DFT results

compound; symmetry; system; functional; result
TiWCo4; F-43m; -3% uniaxial strain along [110], other dimensions held; PBE; magnetic moment 0.23 μB per atom
spinel CdY2Se4; Fd-3m; -; r2SCAN; "Poisson's ratio (Voigt–Reuss–Hill average) 0.348; speed of sound (longitudinal, polycrystalline) 4.119 km/s; polycrystalline shear wave velocity 1.990 km/s; Debye temperature from elastic wave velocities 217.1 K"
monoclinic Mn3WSb4; P2/m; -; SCAN; "N(E) within ~0.2 eV of E_F 0.455 states/eV per atom; spin polarization near the Fermi level -9.61 %; highest spin magnetic moment among all atomic sites 3.488 Bohr magnetons"
hexagonal Au2CuSn3; P6_3/mmc; -; PET-MAD-S 1.6 (machine-learned potential); formation energy from the elements -0.09 eV/atom